DFT results

| Crystal | Symmetry | System | Functional | Adsorption energy ΔE_N calculated with the BEEF-vdW functional [eV] |
|---|---|---|---|---|
| orthorhombic ScCoSn | No. 62 | (101) surface | BEEF-vdW, on RPBE's structures | -0.91 |